Calculated properties

Q: What does HSE06 (partly with r2SCAN force constants) + T-matrix and Boltzmann transport give for K at an interstitial site (Kᵢ) in diamond cubic elemental silicon (q = +1, without phonon-carrier scattering) (remark: the same calculation in r2SCAN missed its lab check on dopants that give free carriers)?
A: The concentration of defects at which the phonon thermal conductivity at room temperature falls by 10% is 7.9e+18 per cm³ and the concentration of defects at which the phonon thermal conductivity at room temperature falls by 50% is 1.3e+20 per cm³.

Q: What does optB86b-vdW on r2SCAN geometries give for a Co dopant on a C site (Co_{C}) in hexagonal tungsten monocarbide (space group #187) (remark: not checked against measurements)?
A: The E_sol(Co), μ_Co = E_bulk(Co), μC = E(diamond) is 5.62 eV.

Q: What does r2SCAN + T-matrix and Boltzmann transport give for a Mn dopant on a Si site (Mn_{Si}) in 4H-carborundum (orientation-averaged, quasicubic silicon position in the 4H lattice, net charge -2, 5 unpaired e⁻, defect conc. 1 x 10^20 cm^-3, free-carrier scattering not included) (remark: this method missed its lab check on dopants that give free carriers; leaves out scattering by the defect's spin or reorientation)?
A: The κ_lat at room temperature with the defects modeled as pure mass disorder is 288 W/(m·K).

Q: What does GGA-PBEsol give for a defect pair of H at an interstitial site and H at an interstitial site (Hᵢ–Hᵢ) in 2H-tungsten disulphide (space group #194) (2H polytype, at the measured lattice, charge 0, C2h symmetry)?
A: The H–H bond length at the defect is 0.779 Å.

Q: What does CCSD(T) with measured sublimation enthalpies and rev-vdW-DF2's formation energy of the solid give for the reaction 6 Pt(CH3)2(cod)(g) + 5 SiHCl3(g) → Pt6Si5(s) + 6 CH2CHCCH(g) + 12 C2H2(g) + 7 H2(g) + 12 CH3(g) + 15 HCl(g) (cod: 1,5-cyclooctadiene)?
A: The reaction enthalpy at 298 K is 59.90 eV.

Q: What does GGA-PBEsol give for the Σ3 (111)[1-10] symmetric tilt grain boundary in CsCl-type NiAl (0 K tensile test along the boundary normal without Poisson contraction, 32-site bicrystal, smallest width 4.0 Å, boundary separation 14 Å, cutoff energy 450 eV, strain referenced to the pristine bicrystal length, tensile positive)?
A: The normal component of stress at 18% extension is 24.5 GPa and the normal component of stress at 19.5% extension is 24.7 GPa.

Task: estimate the LAK on r2SCAN geometries result for an O atom (bonded to 1 In, 1 Ga and 1 Zn; 3.20 Å from the defect) at interstitial H (charge +1; as a hydroxyl; nearest metals Zn at 2.7 Å, Zn at 2.7 Å, Zn at 2.7 Å, Zn at 3.5 Å and In at 3.8 Å) in low-density amorphous InGaZnO₄ (5.24 g/cm³) (remark: such values missed their lab check; a learned potential made the glass).
Answer: ¹⁷O QCC (C_Q) 5.01 MHz

Q: What does scalar-relativistic r2SCAN give for an isolated system of one neutral iron atom and one neutral ruthenium atom (lowest state identified, spin-unrestricted SCF)?
A: The spin-squared expectation value ⟨S²⟩ at 0.6 Å is 2.02, the spin-squared expectation value ⟨S²⟩ at 0.7 Å is 6.03, the spin-squared expectation value ⟨S²⟩ at 0.8 Å is 6.06, the spin-squared expectation value ⟨S²⟩ at 0.9 Å is 6.11, the spin-squared expectation value ⟨S²⟩ at 1 Å is 2.08 and the spin-squared expectation value ⟨S²⟩ at 1.1 Å is 2.15.

Q: What does harmonic transition-state theory on r2SCAN+rVV10//rev-vdW-DF2 give for H atom transfer from adsorbed CH₂N to the Si-terminated Mo₅Si₃(110) surface, leaving HCN* (remark: the same calculation in rev-vdW-DF2 missed its lab check on barriers; the barrier may be too low, as DFT didn't follow the whole path)?
A: The log10 k_fwd (s⁻¹) at 200 °C is 2.5, the log10 k_fwd (s⁻¹) at 300 °C is 4.4, the log10 k_fwd (s⁻¹) at 400 °C is 5.8 and the 300 °C reverse rate constant per site at unit coverages, log10(k/s⁻¹) is 6.4.

Q: What does rev-vdW-DF2 give for an ordered monolayer of the carboxylic acid C5H10O2 (R-COOH → RCOO* + H*, R = butyl, H* on a surface anion) on (001) face of bare monoclinic WO₃ (surface density 1.84 molecules per nm², 1 in each cell) (remark: this kind of calculation missed its lab check; such tilts were far too large; protons moved, so the layer isn't quite the equation's product)?
A: The inclination of the molecular tails to the surface normal is 86 degrees.

Q: What does RPBE on rescaled r2SCAN geometries give for the N-O pair (interstitial N and interstitial O) in Rh (space group Fm-3m) (108-site supercell, 3.32 Å apart, sharing 1 host neighbour, N beside 6 Rh, O beside 4 Rh) (remark: not checked against measurements)?
A: The E_bind (> 0 attractive, < 0 repulsive) is -0.154 eV.

Q: What does DFT-LDA give for MgO:Be (rock salt, 4 Be_Mg in 16 f.u.) (one quasi-random cell, (111) film clamped to the lattice of TiN, space group P1, pseudocubic axes a ≤ b ≤ c, single domain at 0 K and fixed strain) (remark: not checked against measurements; for one orientation of the dopants; r2SCAN+rVV10 misses the rise in permittivity seen in real (Be,Mg)O films)?
A: The out-of-plane εr between E = −1 and +1 MV/cm is 9.36, the induced OOP polarization at a bias field of 1 MV/cm is 0.74 μC/cm² and the volumetric energy storage density (ESD) at 1 MV/cm applied across the film thickness is 0.37 J/cm³.

Q: What does transition-state theory on optB88-vdW//r2SCAN+rVV10 give for the reaction MoCl5 → MoCl4* + Cl* at a full inhibitor layer of aniline (bound by aniline → C6H6N* + ½ H2; 2.6 per nm²), less one molecule per cell, on bare Mo(110) slab (1.54 nm² periodic slab, gas held at 10 Pa) (remark: not checked against measurements; an upper limit; with estimated vibrations)?
A: The log10 of the net rate per site in s⁻¹ at 250 °C, ignoring competing reactions is 4.1, the log10 of the net rate per site in s⁻¹ at 400 °C, ignoring competing reactions is 4.1 and the log10 of the net rate per site in s⁻¹ at 550 °C, ignoring competing reactions is 4.0.

Q: What does ωB97M-V//ωB97X-D3(BJ) give for the gas-phase dissociative ionization e⁻ + MoPhCl5 → MoCl5 + Ph⁺ + 2 e⁻ (remark: not checked against measurements)?
A: The reaction threshold energy from thermochemistry at 0 K is 8.70 eV.

Task: estimate the r²SCAN result for a defect pair of a Cl dopant on an O site and interstitial O (Cl_{O}–Oᵢ) in monoclinic zirconium oxide (space group #14) (q = -1, 3-fold coordinated O site, host O–Zr bond lengths 2.05–2.16 Å).
Answer: net atomic charge from Bader analysis for one O atom 5.8 Å from the center of the defect -1.36 e

Q: What does DFT-LDA give for a 5-layer stack of WSe2 in AbA BcB CaC AbA BaB stacking (stacking listed bottom to top, anions in uppercase) (remark: not checked against measurements)?
A: The lattice const. (fixed to the 1L value) is 3.252 Å, the ΔV (top vacuum − bottom vacuum) is -197.6 mV and the 2D polarization Pz (+z upward, normal to the layers) is -1.750 pC/m.

Task: estimate the harmonic transition-state theory on optB88-vdW//rev-vdW-DF2 result for CH₃CH(CH₃)NC(CH₃)NC(CH₂)CH₃* dissociation into CH₃CH(CH₃)NC(CH₃)N* and CH₃CCH₂* on the Al-terminated θ-CuAl₂(001) surface (remark: the same calculation in rev-vdW-DF2 missed its lab check on barriers).
Answer: log10 k_fwd (s⁻¹) at 200 °C 4.6, log10 k_fwd (s⁻¹) at 300 °C 6.3, log10 k_fwd (s⁻¹) at 400 °C 7.4 and 300 °C reverse rate constant per site at unit coverages, log10(k/s⁻¹) -5.5

Q: What does ωB97M-V//ωB97X-D3(BJ) give for gaseous HfCp(NH2)⁻ (anion of: amido(cyclopentadienyl)hafnium)?
A: The ground-state multiplicity is 2.

Q: What does RPBE//r2SCAN+rVV10 give for the reaction Al* + 3 F* + 3 HCOOH(g) → Al vacancy + Al(HCOO)3(g) + 3 HF(g) at a top Al atom (originally bonded to 3 O and 3 F) on F-terminated α-Al₂O₃(0001) (15.3 F/nm²) (periodic surface cell, 1.37 nm² in area) (remark: r2SCAN+rVV10 missed its lab check on which materials etch)?
A: The ΔE_overall per atom removed is 2.83 eV.

Task: estimate the ωB97X-D3(BJ) result for gaseous RuCl2Br⁻ (quintet, anion of: bromodichlororuthenium).
Answer: zero point energy (ZPE) 0.065 eV

Task: estimate the rev-vdW-DF2 result for the reaction CH3NH* → CH2NH* + H* on Cu(111).
Answer: transition-state C–H bond length for the bond being broken 1.58 Å, modulus of the imaginary harmonic frequency of the transition structure on a rigid slab 944 cm^-1, Q_ads^TS (Bader, net) -0.37 e and ΔZPE‡ (forward) -0.18 eV

Task: estimate the r²SCAN result for an unsupported 1.84-nm-thick nanosheet with (100) faces, made of cubic scandium trialuminide (space group #221) (9-layer slab, Al-terminated on both sides) (remark: not checked against measurements).
Answer: per-atom excess energy E_exc vs. bulk (0 K, extra atoms vs. Al metal) 0.153 eV atom⁻¹ and 0 K surface excess energy per nominal area with a metallic Al reservoir for off-stoichiometric atoms 1.32 J m⁻²

Q: What does HSE06 on r2SCAN geometries give for an O atom (bonded to 2 Ga and 1 Zn; 3.21 Å from the defect) at an O vacancy holding one H (charge -1; as H on metal; the missing O was bonded to 2 Ga and 1 Zn; nearest metals Ga at 1.7 Å, Zn at 1.8 Å, Ga at 2.5 Å, Zn at 3.1 Å and Zn at 3.3 Å) in non-crystalline Ga-Zn oxide of metal composition Ga:Zn = 1:5 (remark: such values missed their lab check; a learned potential made the glass; metals trap two of the electrons, and in HSE06 such forms are almost never as stable as charge +1)?
A: The ¹⁷O QCC (C_Q) is 5.64 MHz.

Q: What does RPBE ΔSCF on r2SCAN+rVV10 geometries give for a Si atom (bonded to 4 H, and to 2 Ni of the surface) of intact adsorbed SiH4 on bare NiSi(010), in the setting Pnma, whose b is the shortest axis (coverage 0.89 per nm²) (remark: its lab check passed, but had no case like this; the thin slab distorts; the surface is metastable, as it has a lower form; at best metastable, as a reacted form is lower)?
A: The binding energy of the Si 2p3/2 photoemission line (zero at the Fermi level, calibrated using one measured line) is 100.19 eV and the Si 2p3/2 BE shift from the substrate signal is 0.52 eV.